| crystal | case | theory | remark | log10 k_fwd (s⁻¹) at 200 °C | log10 k_fwd (s⁻¹) at 300 °C | log10 k_fwd (s⁻¹) at 400 °C |
|---|---|---|---|---|---|---|
| reaction Mo(PhMe)2* → Mo(PhMe)* + PhMe* on Mo(110) precovered with 1.1 PhMe per nm² | 1.75 nm² cell | harmonic transition-state theory on optB88-vdW//rev-vdW-DF2 | the same calculation in rev-vdW-DF2 missed its lab check on clean surfaces' barriers; the barrier may be far too high, as the path may not begin at the reactant's lowest pose; the path may rise further; only an estimate, as no saddle converged; may be too fast, as any rise to the separated fragments isn't counted | 1.9 | 3.8 | 5.1 |
| the reaction Rh(EtCp)(chd)* → Rh(cyclo[C(CHCH3)CHCHCHCH])(chd)* + H* on Rh(100) | chd: 1,3-cyclohexadiene | harmonic transition-state theory on RPBE//rev-vdW-DF2 | the reactant is unbound in this method, so this means little | 9.8 | 10.3 | 10.7 |
| reaction Ir(MeCp)(chd)* → Ir(cyclo[CH2CHCHCHCHCH])(MeCp)* + H* on Ir(111) precovered with 5.6 CO per nm² | 1.61 nm² cell, chd: 1,3-cyclohexadiene | harmonic transition-state theory on RPBE//rev-vdW-DF2 | includes a transfer of charge that depends on the cell, and is probably overstated; may be too fast, as any rise to the separated fragments isn't counted; the reactant is unbound in this method, so this means little | 13.0 | 12.9 | 12.8 |